Simulation summary

gaseous RhCl2Br, name: bromodichlororhodium by binary-encounter-Bethe (BEB) theory on G0W0 levels//ωB97X-D3(BJ) (remark: not checked against measurements; a ground state's spin is unsure) → peak total electron-impact ionization cross section 16.7 Å², electron energy at the peak of the ionization cross section 70 eV
(110) surface of MgF2, reaction Mg(OiPr)2* → Mg vacancy + Mg(OiPr)2(g) at a top Mg atom (originally bonded to 5 F), surface area of 1.58 nm² per cell by ωB97M-V//r2SCAN+rVV10 (remark: not checked against measurements; a state may be metastable) → desorption energy of the etch product 5.82 eV
wurtzite gallium nitride, calcium–indium defect pair (Ca_Ga–In_Ga), charge 0, spin 1/2, about C1 symmetry, nucleus: In with 4 N at 2.07 to 2.12 Å, part of the defect, 4.89 Å from the atom with the most spin by DD-PBE0 on HSE06 geometries → quadrupole coupling eQVzz/h of ¹¹⁵In -92.0 MHz, net spin on the atom (in its Voronoi cell) 0.000 electrons
clean (11-20) face of InN, reaction GeH4(g) → GeH3* + H* (dissociative adsorption; GeH3 goes to the N atom and H to the In atom) at two bonded surface atoms (bare In and bare N), A = 1.40 nm² per surface cell by rev-vdW-DF2//r2SCAN+rVV10 (remark: not checked against measurements) → adsorption energy before reaction (negative if bound) -0.39 eV, reaction energy (from the separated reactants to the product) -1.32 eV
Si0.5Ge0.5(100)-(2×1):Cl (one Cl per dimer atom), etch step (*Ge)2(*GeCl)SiCl + Cl2(g) → (*Ge)2SiCl2 + *GeCl2 (Cl2 breaking the Si-Ge dimer bond), at the Si atom initially bonded to one Cl (2.04 Å) and three Ge (2.38, 2.39, 2.46 Å), 2.46 Å bond cleaved, 1.22 nm² surface cell by r2SCAN+rVV10 (remark: not checked against measurements; one random arrangement of the alloy) → adsorption energy before reaction (negative if bound) -0.21 eV, reaction energy (from the separated reactants to the product) -1.70 eV
supported Bi_3 cluster on 1L SnS2 (1T polytype), lowest-energy non-flat-lying structure by r2SCAN+rVV10 → shortest Bi-Bi distance within the cluster 2.84 Å, shortest distance to a surface S atom 2.57 Å, net Bader charge on the cluster 0.75 e, net Hirshfeld spin moment on the cluster 0.0 μB, adhesion energy against the free cluster frozen in this shape (positive if bound) 1.17 eV
tantalum nitride (TaN) [#187], iron incorporated on the nitrogen sublattice by r2SCAN (remark: not checked against measurements; may not be converged with the cell's size) → solution energy (against bulk Fe and N2) 9.74 eV
amorphous phase of In-Ga-Zn-O with 3:2:1 cation stoichiometry, O atom (neighbours Ga at 1.81 Å (which has 4 O), Zn at 1.98 Å (5 O), In at 2.09 Å (5 O); 2.96 Å from the defect) at an O vacancy (charge +2; the missing O was bonded to 3 In and 1 Ga; nearest metals Ga at 2.1 Å, In at 2.3 Å, In at 2.4 Å, In at 2.8 Å and Zn at 2.9 Å), broadening of 1 eV, energy axis shifted so the ZnO peak matches experiment by LAK with a full core hole on r2SCAN geometries (remark: such values missed their lab check; a learned potential made the glass; includes a lasting rearrangement of the glass) → onset of the O K-edge absorption (where the cross-section reaches 0.25 Mb) 531.78 eV, centroid of the O K-edge absorption (over 528 to 548 eV) 538.69 eV, peak energy of the O K-edge absorption (1st of 3 peaks) 534.7 eV, peak energy of the O K-edge absorption (2nd of 3 peaks) 538.7 eV, peak energy of the O K-edge absorption (3rd of 3 peaks) 545.9 eV
initially adsorbate-free W(110) slab with H added at an areal density of 10.6 nm⁻², recoil ejection of W from the surface, outward normal recoil of W (10 W-W, 3 W-H surface bonds, depth 1.06 Å below the top atom), cell area 0.85 nm², 0 K by r2SCAN → mean length of its W-W bonds to the surface (before the kick) 2.90 Å, mean length of its W-H bonds to the surface (before the kick) 1.96 Å, Bader charge of the kicked W (before the kick) 0.36 e, mean Bader charge of the H bonded to it (before the kick) -0.42 e, mean Bader charge of the W bonded to it (before the kick) 0.16 e
cubic indium oxide, lanthanum incorporated on the indium sublattice, 24d site, 6-fold O coordination, mean distance 2.19 Å by DD-RSH-CAM (remark: this charge state isn't settled) → distance from the La atom to its nearest neighbour, O (charge +2) 2.30 Å, displacement of the La atom from the lattice site (charge +2) 0.17 Å
ZrO2:Er (Pca2₁, 6.25% cation-site substitution, 1.56% of O sites vacant for charge balance), polar-phase (111) in-plane lattice, ε∥ = -2%, this phase in its lowest-energy epitaxial orientation, single quasirandom Zr30Er2O63 supercell by r2SCAN+rVV10 (remark: not checked against measurements) → energy relative to the polar Pca21 film -0.6 meV per formula unit
fluorinated monoclinic HfO2(-111) surface at a F coverage of 18.3 nm⁻², reaction Hf(CH3CN)2* + 4 F* → Hf vacancy + HfF4(CH3CN)2(g) at a top Hf atom (originally bonded to 6 F; already out on the surface, 6.3 Å from its lattice site), rebuilt surface structure, A_cell = 1.31 nm² by rev-vdW-DF2//r2SCAN+rVV10 (remark: not checked against measurements; the surface has many rebuilt forms, and lower ones may exist; the surface is metastable, as it has a lower form) → desorption energy of the etch product 3.33 eV